DFT results

r2SCAN+rVV10 gives a substitutional Nb impurity at the Ti site in Ti₂V₃Fe (space group R3̄m, rhombohedral) (25% Nb) a density of states N(E) averaged over approximately EF ± 0.4 eV of 0.747 states/eV per atom.
r2SCAN gives a substitutional Ca impurity at the Fe site in FeIr₃ (space group P4/mmm, tetragonal) (1 in 8) a density of states N(E) averaged over approximately EF ± 0.4 eV of 0.904 states/eV per atom, a spin polarization ratio near the Fermi energy of 4.19 %, a total spin moment per cell of 3.724 Bohr magnetons and a maximum local spin moment of 3.254 Bohr magnetons.
r2SCAN predicts that a substitutional Hg impurity at the Ag site (site 1 of 2) in Ag₃F₈ (space group P2₁/c, monoclinic) (16.7% Hg) has a density of states N(E) averaged over approximately EF ± 0.4 eV of 0.192 states/eV per atom.
HSE06 predicts that Ti₄Co₃IrGe₄ (space group Pm, monoclinic) has a density of states N(E) averaged over approximately EF ± 0.4 eV of 0.447 states/eV per atom and a mixing enthalpy with respect to Pnma TiIrGe and Pnma TiCoGe of 5.983 meV atom⁻¹.
BLYP predicts that substitutional Ru in Ag (1 in 27) (remark: doubtful) has a density of states N(E) averaged over approximately EF ± 0.4 eV of 0.382 states/eV per atom.
BEEF-vdW predicts that a substitutional Pt impurity at the Ni site in Fe₃Co₃Ni₂ (space group R3̄m, rhombohedral) (12.5% Pt) has a density of states N(E) averaged over approximately EF ± 0.4 eV of 1.132 states/eV per atom, a spin polarization ratio near the Fermi energy of -62.99 %, a total spin moment per cell of 55.28 Bohr magnetons and a maximum local spin moment of 2.648 Bohr magnetons.
PBEsol predicts that a substitutional Nb impurity at the Sc site in Sc₂Zn₃In₃ (space group Pmmm, orthorhombic) (1 in 8) has a density of states N(E) averaged over approximately EF ± 0.4 eV of 0.418 states/eV per atom.
PBEsol gives Ge substituting for As (site 3 of 3) in La2Rh3NiAs4 (space group P-4m2) (25% Ge) a density of states N(E) averaged over approximately EF ± 0.4 eV of 0.635 states/eV per atom.
MS-PBEl gives neutral interstitial B in ScPtZn (space group Cmcm, orthorhombic) (36-atom cell) a density of states N(E) averaged over approximately EF ± 0.4 eV of 0.472 states/eV per atom.
r2SCAN gives Zr substituting for Sc (4-fold site) in Sc5Si2Sb (space group Fmmm) (1 in 20) a density of states N(E) averaged over approximately EF ± 0.4 eV of 1.099 states/eV per atom.
PBEsol gives Li substituting for Cu in gamma-TiCu (space group P4/nmm) (25% Li) a density of states N(E) averaged over approximately EF ± 0.4 eV of 0.631 states/eV per atom.
r2SCAN predicts that a neutral Ni vacancy (site 2 of 2) in Ni3AgAl4 (space group P4/mmm) (32-atom cell) has a density of states N(E) averaged over approximately EF ± 0.4 eV of 0.333 states/eV per atom.
r2SCAN gives Hf5Zr7Fe2Ni2 (space group C2) a density of states N(E) averaged over approximately EF ± 0.4 eV of 0.972 states/eV per atom, a spin polarization ratio near the Fermi energy of -9.68 % and a maximum local spin moment of 1.292 Bohr magnetons.
r2SCAN+SOC gives a substitutional Cd impurity at the Al site in W₂MoAl (space group P4₂/mmc, tetragonal) (1 in 8) a density of states N(E) averaged over approximately EF ± 0.4 eV of 0.381 states/eV per atom.
PBEsol predicts that a substitutional Fe impurity at the Ni site in IrRhNi₂Al₄ (space group P4/mmm, tetragonal) (1 in 8) has a density of states N(E) averaged over approximately EF ± 0.4 eV of 0.401 states/eV per atom, a spin polarization ratio near the Fermi energy of 1.31 %, a total spin moment per cell of 0.591 Bohr magnetons and a maximum local spin moment of 0.521 Bohr magnetons.
AM05 predicts that La2Rh4NiAs3 (space group C222) has a density of states N(E) averaged over approximately EF ± 0.4 eV of 0.830 states/eV per atom, a spin polarization ratio near the Fermi energy of -7.48 % and a maximum local spin moment of 0.325 Bohr magnetons.